DFT results

(001)-oriented rock-salt GeC surface, film thickness 8.7 Å
functional: DFT (LDA)
electron work function: 4.74 eV

(100)-oriented CaAgCoAs<sub>2</sub> surface [No. 119], film thickness 4.1 Å
functional: PW91
electron work function: 4.64 eV